Q: What does r²SCAN on HSE06 geometries give for a pair made of a Be atom occupying a Ga lattice site and a Mg atom occupying a Ga lattice site in wurtzite GaN (P6$_3$mc, No. 186) (charge -1, spin 1/2, about C1 symmetry, nucleus: N with 1 Be at 1.83 Å, 2 Ga at 1.96 to 1.97 Å and 1 Mg at 2.21 Å, with the most spin)?
A: The C$_Q$(¹⁴N) is 3.12 MHz and the spin-up minus spin-down electron count in the atom's Voronoi cell is 0.560 electrons.